Simulation summary

DFT (r2SCAN) gives Sr3Fe2O5 (No. 71) an E_f of -2.37 eV atom⁻¹.

LDA (VWN) gives Co2AlSi (No. 123) a density of states N(E) averaged over approximately EF ± 0.4 eV of 0.579 states/eV per atom, a degree of spin polarisation around EF of 2.92 % and a maximum atom-resolved spin moment of 0.507 μB.